Calculated properties

| Crystal | Space group | Theory | Remark | Highest Γ-point phonon frequency [cm-1] |
|---|---|---|---|---|
| Mg8Mn3O11 | R-3m | r2SCAN+U | without LO-TO splitting | 689 |
| LaPt2B | P6222 | r²SCAN | without LO-TO splitting | 605 |